Simulation summary

formula  symmetry  functional  result
V2Ir7  Cmmm  PBE  density 18.89 g/cm³; energy above competing phases 17 meV/atom; cohesive energy 7.34 eV/atom; states at Fermi level 0.59 per eV per atom
tetragonal AlB3O6  I41md, no. 109  PBE  net moment 0.00 μB per atom